Calculated properties

HSE06 hybrid DFT gives AgCl<sub>6</sub>CrTl<sub>2</sub> (C2/m) a calculated band gap E<sub>g</sub> of 2.97 eV.
r2SCAN meta-GGA gives Ge<sub>6</sub>Ir<sub>7</sub>Sc<sub>4</sub> (Im-3m) an unscreened plasma energy of the conduction electrons of 2.57 eV, a solar energy absorption of an opaque layer of 53 %, a light transmittance τ<sub>v</sub> of a 10 nm layer of 17 % and a mean imaginary dielectric constant ε₂ due to interband transitions at wavelengths of 800 to 2500 nm of 10.